DFT results

potassium bismuth hafnium oxide KBiHf2O6 in #146; MACE-MPA-0 (machine-learned potential); lowest q = 0 optical phonon frequency ν_opt (minus sign if imaginary) 66.81 cm⁻¹
AlB2 in P6/mmm, -2% uniaxial strain along [1-100]; PBEsol; calculated VBM–CBM gap 0.0 eV
molybdenum manganese arsenide MoMnAs in #131; r²SCAN; calculated VBM–CBM gap 0.0 eV
CoZn6Pd intermetallic in #123, at a pressure of 20 GPa; LDA (VWN); density of states N(E) averaged over approximately EF ± 0.2 eV 0.455 states/eV per atom